First-principles data

* rhombohedral Co2Al5 [R-3m], ferromagnetic (11-20) sheets with alternating magnetization: mTASK magnetic moment 0.0 Bohr magnetons per atom
* tetragonal HfNbF6 [P4/mmm], P4/mmm ordered phase, 33% dissimilar pairs: r2SCAN meta-GGA (remark: doubtful) ΔE relative to the Fm-3m configuration 16.64 meV atom⁻¹
* MnAg3 [I4/mmm], on the lattice of MnPd3: r2SCAN meta-GGA magnetic moment 1.1 Bohr magnetons per atom
* tetragonal Ag6CdGa [P4/mmm]: r2SCAN+SOC ΔEf 0.0 eV per atom